Computed values

crystal & space group & case & functional & remark & conduction-band effective mass [m_0] & measured \\
\hline
Ga$_5$AlAs$_6$ & R3, no. 146 & ε$_{biax}$ = +1.2% in the (0001) plane & PBE & doubtful: the gap is so narrow that the bands may be inverted & 0.02 & - \\
SnGe$_2$SiO$_8$ & Immm, no. 71 & - & PBE & - & 0.25 & - \\
Sb2O3 & Pccn & +0.5% biaxial strain in the (010) plane & PBEsol & - & 0.53 & - \\
alpha-Hg2MoO4 & C2/c & +0.8% uniaxial strain along [001] & rev-vdW-DF2 & - & 0.56 & - \\
Ge$_2$SSe & - & two-dimensional structure, both in-plane lattice constants changed by -1.2% & PBE & doubtful & 0.27 & - \\
In$_2$GaAlP$_4$ & R3m, no. 160 & lattice parameters set to In$_2$GaAlAs$_4$ values & LDA & - & 0.04 & - \\
Cd$_2$YNbO$_6$ & Cc, no. 9 & lattice parameters set to Mg$_2$YNbO$_6$ values & PBE & - & 0.83 & - \\
InScO$_3$ & R32, no. 155 & [1$\bar{1}$00], [0001] shear strain component = +2.25% & LDA & - & 0.35 & - \\
PbSi$_9$ & I$\bar{4}$, no. 82 & [110], [001] shear strain component = +5.4% & GLLB-SC & - & 0.32 & - \\
LaYSc$_2$O$_6$ & R32, no. 155 & at a pressure of 8 GPa & r2SCAN & - & 0.91 & - \\
MgPbCl$_2$Br$_2$ & Cm, no. 8 & - & LDA & doubtful & 0.95 & - \\
HfZrGe$_2$O$_8$ & Pmmm, no. 47 & - & PBEsol & - & 0.26 & - \\
TaSbO$_5$ & Pm, no. 6 & ε$_{biax}$ = +0.8% in the (100) plane & LDA & - & 0.48 & - \\
MgZn$_5$O$_6$ & P3m1, no. 156 & ε = +3% along [1$\bar{1}$00], all other strain components zero & PBEsol & - & 0.17 & - \\
KAgBrI & R3m & at 1.5 GPa & GLLB-SC & - & 0.33 & - \\
Na2TaNbO6 & Amm2 & - & PBEsol & doubtful & 2.23 & - \\
SnSiO4 & P-6m2 & on the lattice of TiSiO4 & PBE & - & 0.60 & - \\
B1 cesium iodide & - & - & PBE+D3(BJ)+SOC & - & 0.33 & CsI (CsCl type, Pm-3m): electron mass = 0.96 m_e (polaron mass) \\
Cd$_4$SeTe$_3$ & P3m1, no. 156 & ε$_{biax}$ = +2% in the (0001) plane & PBE & - & 0.04 & - \\
HZO & R$\bar{3}$m, no. 166 & - & r2SCAN & - & 1.11 & - \\
IGZO & R3m, no. 160 & -3% axial strain in the [11$\bar{2}$0] direction & PBEsol & - & 0.19 & unstrained InGaZnO4 (amorphous): electron mass = 0.34 m_e \\
InBN$_2$ & P3m1, no. 156 & - & PBEsol & - & 0.17 & - \\
8H-zinc(II) sulfide & - & ε$_{biax}$ = -1% in the (0001) plane & PBEsol & - & 0.17 & unstrained ZnS (phase not stated): electron mass = 0.28 m_e (at Γ) \\
Ga$_3$P$_2$As & P3m1, no. 156 & [1$\bar{1}$00], [0001] shear strain component = +5.4% & GLLB-SC & - & 0.19 & - \\